We ran r2SCAN on As<sub>2</sub>GaIn<sub>3</sub>P<sub>2</sub> (space group Amm2) ([100], [010] shear strain component = +3.38%) and found that its minimum optical phonon frequency ω<sub>min</sub> at the Γ point (imaginary modes negative) is 47.00 cm^-1.
When S<sub>2</sub>Si (space group Pna2<sub>1</sub>) (under biaxial strain of +0.75% in the (001) plane) is calculated with PET-OMAD-S (machine-learned potential), the minimum optical phonon frequency ω<sub>min</sub> at the Γ point (imaginary modes negative) is 83.46 cm^-1.
When Ga<sub>2</sub>In<sub>2</sub>STe<sub>3</sub> (space group P3m1) is calculated with LDA, the minimum optical phonon frequency ω<sub>min</sub> at the Γ point (imaginary modes negative) is 19.86 cm^-1.
When OSbSe (space group I4/mmm) (constrained to the SbSO lattice) is calculated with HSE06, the minimum optical phonon frequency ω<sub>min</sub> at the Γ point (imaginary modes negative) is -81.51 cm^-1.